Computed values

Within r2SCAN+rVV10, a surface Si atom (bonded to 4 O, and to S of the adsorbate; 1.5 Å below the adsorbate-free surface's top heavy atom) beside intact adsorbed PhSH on dried amorphous SiO2, with strained, exposed Si and 1.4 free OH per nm² (coverage 0.69 per nm²) (remark: one small patch, and a learned potential made the glass; the surface is metastable, as it has a lower form) is found to have a Si-O bond length (min) of 1.68 Å, a length of the longest silicon–oxygen bond of 1.73 Å and a Si–S(ads) bond length of 2.35 Å. A Si atom (bonded to 4 O) of gaseous tris(tert-butoxy)(hydroxy)silane (Si(OH)(OtBu)3) (isolated-molecule calculation) was studied in r2SCAN+rVV10, where its Si-O bond length (min) equals 1.62 Å and its length of the longest silicon–oxygen bond equals 1.64 Å. Within r2SCAN+rVV10, a Si atom (bonded to 4 O, and to Co of the surface) of intact adsorbed Si(OEt)4 on CoSi2(111) (bare, Si-Co-Si termination) (surface coverage 0.91 nm⁻²) is found to have a Si-O bond length (min) of 1.67 Å, a length of the longest silicon–oxygen bond of 1.87 Å, an adsorbate–surface Si–Co bond length of 2.33 Å and a z coordinate relative to the highest non-hydrogen atom of the slab without adsorbate of 1.7 Å. Within r2SCAN+rVV10, a Si atom (in C6H15O3Si; bonded to 3 O, and to O of the surface) of the adsorbed product of the step O-H* + Si(OEt)4 → O-Si(OEt)3* + EtOH on hydroxylated α-Al2O3(0001) (15.3 bridging OH/nm²) (surface coverage 0.73 nm⁻²) (remark: the product may have lower forms) is found to have a Si-O bond length (min) of 1.64 Å, a length of the longest silicon–oxygen bond of 1.65 Å, an adsorbate–surface Si–O bond length of 1.61 Å and a z coordinate relative to the highest non-hydrogen atom of the slab without adsorbate of 1.7 Å.